According to PBEsol, Al2InGa3As6 (P31m) (+1.6% biaxial strain in the (0001) plane) has a strain energy per atom of 5.564 meV atom⁻¹ and an avg. in-plane stress (+ = tension) of 2.304 GPa.

At the PET-OMAD-S (machine-learned potential) level, Ge3Si7 (R3m) (-0.8% biaxial strain in the (010) plane) shows a strain energy per atom of 1.345 meV atom⁻¹ and an avg. in-plane stress (+ = tension) of -1.321 GPa.